Calculated properties

## As2Se3 (arsenic triselenide) (#12), Pd at an interstitial site (Pd_i)
HSE06 results
remark: this charge state isn't settled
distance between Pd and its nearest neighbor Se in the +4 charge state: 2.53 Å
distance between Pd and its nearest neighbor As in the +3 charge state: 2.44 Å